DFT results

Task: estimate the MACE-MPA-0 (machine-learned potential) result for Cu substituting for Pt in La3Pt2Zn4 in C2/m (1 in 6).
Answer: substitution energy 1.8 eV

Q: What does SevenNet-0 (machine-learned potential) give for Zr substituting for Ca in BaCaMg in C2/m (1 in 12)?
A: The substitution energy is 1.2 eV.

Q: What does r2SCAN give for C substituting for As (site 2 of 2) in In7P2As2Sb3 in Cm (1 in 6)?
A: The substitution energy is 3.5 eV.

Task: estimate the r²SCAN+D3(BJ)-ATM+SOC result for Hf_Ti in L21 TiPd₂Al (substituted fraction x = 1/8).
Answer: substitution energy -0.2 eV